compound & space group & case & method & remark & result \\
\hline
NiAuSn2 & P-3m1 & neutral Sn vacancy & DFT (r2SCAN) & - & M_tot(with vacancy) − M_tot(pristine) 0.00 μB \\
Cd8Si8Sb15N & C2, #5 & - & HSEsol & - & heat of formation 0.04 eV per atom \\
Bi2Sr4O & I4mm, #107 & substitutional Zr on the Sr site (ZrSr) & the study of a defect (r²SCAN+rVV10, against HSE06's band edges) & - & defect formation energy E_f (EF at midgap, most favorable chemical potentials) 0.54 eV; formation energy of the defect on its preferred site (Fermi level at midgap, most favourable chemical potentials) 0.54 eV \\
Tl2Ni3F8 & R-3m & - & r²SCAN+U & - & G 14 GPa; Young's modulus 36 GPa \\
(100)-oriented CaLi6Cl8 surface & Fm-3m, #225 & - & r²SCAN+rVV10 & from the mean of two faces 0.6 eV apart & electron affinity at the semilocal level 0.36 eV; semilocal ionization energy 7.23 eV \\
MgPd5Te & P4/mmm & - & DFT (r2SCAN) & - & G 50 GPa; Young's modulus 133 GPa \\
GaZn2AgO4 & Pmn21, #31 & - & a fit to the RPA's screening (on r²SCAN's bands) & - & inverse screening length μ 1.37 Å⁻¹ \\
Y2BC & C2/m & (20-1) surface & vdW-DF3-opt2 & - & WF 3.59 eV \\
Ag2HgGeTeSe3 & Cm & - & DFT (r2SCAN) & - & net spin moment 0.00 Bohr magnetons per atom \\
Hg2SnSiP4 & I-4 & - & r²SCANh & - & theoretical direct band gap 1.29 eV; density 6.05 g/cm3; energy above the convex hull of competing phases 8 meV/atom \\
Ag2ZnSnS4 & I-42m & - & DFT (r2SCAN) & - & K0 62 GPa \\
Sr2HgSe3 & Cc & - & r²SCAN+rVV10 & - & heat of formation -1.57 eV per atom \\
CdBaS2 & Pnma, #62 & - & r²SCAN+rVV10 & - & heat of formation -1.64 eV per atom \\
ZnSr2P2 & Cmc21, #36 & - & HSEsol & - & net spin moment 0.00 Bohr magnetons per atom \\
(111)-oriented SnHfO4 surface & P2/c, #13 & - & DFT (r2SCAN) & - & ionization energy 7.20 eV \\
NaCu3Sb2 & P-3m1 & - & DFT (r2SCAN) & - & K0 48 GPa \\